{"compound": "2H-MoSe₂", "system": "point defect Au_Mo", "method": "HSE", "remark": "this charge state isn't settled", "shortest Au–Se bond length, q = -2 [Å]": 2.44, "off-center distance of the Au dopant, charge state -2 [Å]": 0.61}